formula  space group  case  functional  upper cut-off frequency enclosing 50% of the integrated spectral thermal conductivity κ(ω) for 100 nm grains [cm⁻¹]  upper cut-off frequency enclosing 90% of the integrated spectral thermal conductivity κ(ω) for 100 nm grains [cm⁻¹]
LiSi2B  P4_2/nmc  at 300 K  r2SCAN  132  250
LiGeTaO5  P2_1/c  at 600 K  r2SCAN  71  250
Bi2TeO6  P2_1/c  at 600 K  r2SCAN  40  261
KMgBi  P4/nmm  at 300 K  r2SCAN+rVV10  44  116